Computed values

Task: estimate the rev-vdW-DF2//r2SCAN+rVV10 result for the reaction MoF6 → MoF5* + F* on (2×2)-O/Ru(0001) with 1/4 ML of O at hcp sites (1.01 nm² surface unit cell) (remark: not checked against measurements; a structure isn't fully relaxed).
Answer: reaction energy (from the separated reactants to the adsorbed products, with the surface annealed) -1.47 eV

Q: What does optB88-vdW//rev-vdW-DF2 give for the splitting of surface-bound PH into adsorbed hydrogen and phosphorus atoms on Mo(110) (remark: not checked against measurements)?
A: The reaction energy (each species adsorbed separately) is -0.75 eV.

Task: estimate the ωB97M-V//r2SCAN+rVV10 result for the reaction O-H* + Hf(OiPr)4 → O-Hf(OiPr)3* + iPrOH (Hf(OiPr)4 = tetraisopropoxohafnium) at a full inhibitor layer of bis(dimethylamino)dimethylsilane (bound by SiMe2(NMe2)2 + H* → SiC4H12N* + C2H7N; 2.1 per nm²) on amorphous SiO2 with 4.1 OH/nm² (1.45 nm² surface unit cell) (remark: not checked against measurements; one patch of a glass that a learned potential made; the slab has a lower form).
Answer: reaction energy (from the separated reactants to the adsorbed products) -1.28 eV

Q: What does rev-vdW-DF2//r2SCAN+rVV10 give for the etch step (*Si)GeCl3 → *SiCl + GeCl2(g) (GeCl2 leaving; once the site has reacted with 2 HCl) on Si0.5Ge0.5(100)(2×1) with two Cl per dimer (one on each atom) (before its 2.16 and 2.45 Å bonds break, the reacting Ge has bonded neighbors Cl at 2.15, 2.16, 2.16 Å and Si at 2.45 Å, simulation cell area 1.22 nm²) (remark: r2SCAN+rVV10 missed its lab check on desorption; includes the strain of a crowded layer; may include the relief of strain in an etched pit; one random arrangement of the alloy)?
A: The reaction energy (to the separated products) is -0.04 eV and the desorption energy of the gaseous product is 0.33 eV.

Task: estimate the r2SCAN+rVV10 result for the reaction SiH2(g) → SiH2* (addition to dangling bonds; the Si atom bridges the two sites) at an atom of a step's edge and the lower terrace's nearest (bare Si and bare C) on stepped 4H-SiC(000-1) surface with bilayer steps, H-terminated except at the reaction site (surface cell area 2.62 nm²) (remark: not checked against measurements; a structure isn't fully relaxed).
Answer: reaction energy (from the separated reactants to the product) -5.33 eV

Task: estimate the RPBE//rev-vdW-DF2 result for the dissociation of adsorbed HCOOH into adsorbed COOH and H on Cl-precovered Rh(111) (6.0 Cl atoms per nm²) (1.01 nm² surface supercell) (remark: not checked against measurements).
Answer: reaction energy (each species adsorbed separately) -0.10 eV

Task: estimate the optB88-vdW//r2SCAN+rVV10 result for the reaction WF6 → WF5* + F* at a full inhibitor layer of acetylacetone (enol) (bound by Hacac + NH2* → C5H7O2* + NH3; 3.4 per nm²) on amorphous Si3N4 film surface with NH2 and NH site densities of 4.3 and 4.3 nm⁻², respectively (1.16 nm² surface unit cell) (remark: not checked against measurements; its edge-sharing tetrahedra may be unusually reactive; one patch of a glass that a learned potential made; the slab has a lower form).
Answer: reaction energy (from the separated reactants to the adsorbed products) 0.22 eV